bixbyite indium oxide, substitutional Mn on the In site, C2 In site, charge state +2, 2 unpaired electrons, phonon scattering by free carriers neglected, 1e20 cm⁻³ defects, 300 K, relaxation-time approximation
functional: r2SCAN + T-matrix and Boltzmann transport
remark: this method missed its lab check on dopants that give free carriers; the defect's scattering is probably a little low; leaves out scattering by the defect's spin or reorientation; sensitive to a small gap between the defect's levels
phonon frequency (below which 50% of the heat is carried): 1.4 THz
phonon mean free path (below which 50% of the heat is carried): 130 nm

corundum (alumina), substitutional Se on the O site, q = +4, Se relaxed off-site to a vacancy–interstitial-like geometry, no electron–phonon scattering, defect density 1e20 cm⁻³, T = 300 K, relaxation time approximation
functional: PBEsol (partly with r2SCAN force constants) + T-matrix and Boltzmann transport
remark: the same calculation in r2SCAN missed its lab check on dopants that give free carriers; the defect's scattering is probably a little low
phonon frequency (below which 50% of the heat is carried): 3.5 THz
phonon mean free path (below which 50% of the heat is carried): 48 nm

zinc-blende indium arsenide, substitutional Pb on the In site, +1 charge state, 1 × 10²⁰ defects per cm³, at 300 K within the relaxation time approximation, excluding scattering by free carriers
functional: PBEsol (partly with r2SCAN force constants) + T-matrix and Boltzmann transport
remark: the same calculation in r2SCAN missed its lab check on dopants that give free carriers; the defect's scattering is probably a little low; the host's gap nearly or wholly closes in this functional
phonon frequency (below which 50% of the heat is carried): 0.93 THz
phonon mean free path (below which 50% of the heat is carried): 290 nm

beta-Si3N4 (space group P63/m), Bi on Si's site, charge -1, Bi relaxed off the site, like an interstitial beside a vacancy, no free-carrier scattering, 1e20 defects/cm³, 300 K, relaxation-time approximation
functional: PBEsol (partly with r2SCAN force constants) + T-matrix and Boltzmann transport
remark: the same calculation in r2SCAN missed its lab check on dopants that give free carriers; the defect's scattering is probably a little low; this method makes the pure crystal's conductivity far too high
phonon frequency (below which 50% of the heat is carried): 5.0 THz
phonon mean free path (below which 50% of the heat is carried): 36 nm

wurtzite gallium nitride (space group P6₃mc, hexagonal), Ta interstitial, +3 charge state, 1 × 10²⁰ defects per cm³, at 300 K within the relaxation time approximation, excluding scattering by free carriers
functional: HSE06 (partly with r2SCAN force constants) + T-matrix and Boltzmann transport
remark: the same calculation in r2SCAN missed its lab check on dopants that give free carriers; the defect's scattering is probably a little low; rough, as a distortion around the defect is nearly unstable
phonon frequency (below which 50% of the heat is carried): 2.7 THz
phonon mean free path (below which 50% of the heat is carried): 66 nm

MgO (space group Fm-3m), Zr on Mg's site, charge +1, 1 unpaired electron, no free-carrier scattering, 1e20 defects/cm³, 300 K, relaxation-time approximation
functional: PBEsol (partly with r2SCAN force constants) + T-matrix and Boltzmann transport
remark: the same calculation in r2SCAN missed its lab check on dopants that give free carriers; the defect's scattering is probably a little low; leaves out scattering by the defect's spin or reorientation; sensitive to a small gap between the defect's levels
phonon frequency (below which 50% of the heat is carried): 6.1 THz
phonon mean free path (below which 50% of the heat is carried): 22 nm

zinc-blende ZnSe (space group F4̄3m, cubic), substitutional B on the Se site, defect charge -1, spin moment 2 μB, concentration 1·10²⁰ cm⁻³, RTA solution at T = 300 K, neglecting scattering by free electrons and holes
functional: r2SCAN + T-matrix and Boltzmann transport
remark: this method missed its lab check on dopants that give free carriers; the defect's scattering is probably a little low; leaves out scattering by the defect's spin or reorientation
phonon frequency (below which 50% of the heat is carried): 1.3 THz
phonon mean free path (below which 50% of the heat is carried): 140 nm

alpha-Ga2O3 (space group R-3c), interstitial Al, charge +3, no free-carrier scattering, 1e20 defects/cm³, 300 K, relaxation-time approximation
functional: r2SCAN + T-matrix and Boltzmann transport
remark: this method missed its lab check on dopants that give free carriers; the defect's scattering is probably a little low
phonon frequency (below which 50% of the heat is carried): 2.2 THz
phonon mean free path (below which 50% of the heat is carried): 67 nm

diamond-cubic germanium (space group Fd3̄m, cubic), Na at a substitutional site, q = -3, Na relaxed off-site to a vacancy–interstitial-like geometry, no electron–phonon scattering, defect density 1e20 cm⁻³, T = 300 K, relaxation time approximation
functional: r2SCAN + T-matrix and Boltzmann transport
remark: this method missed its lab check on dopants that give free carriers; rough, as an atom is too loosely held to be harmonic
phonon frequency (below which 50% of the heat is carried): 0.85 THz
phonon mean free path (below which 50% of the heat is carried): 830 nm

zinc-blende gallium arsenide, Si interstitial, charge state 0, defect concentration 1×10²⁰ cm⁻³, T = 300 K, within the RTA
functional: r2SCAN + T-matrix and Boltzmann transport
remark: this method missed its lab check; its structure depends on the supercell's size
phonon frequency (below which 50% of the heat is carried): 2.3 THz
phonon mean free path (below which 50% of the heat is carried): 48 nm